[DFT-r2SCAN] S substitution for Si at the Σ11 (113)[1-10] symmetric tilt GB in fluorite NiSi2, on a Si site at a distance of 3.1 Å from the grain boundary plane, 1 solute atom per 0.72 nm² of boundary (remark: not checked against measurements): impurity segregation energy with respect to a substitutional lattice site in bulk NiSi2 (negative if bound) = -0.50 eV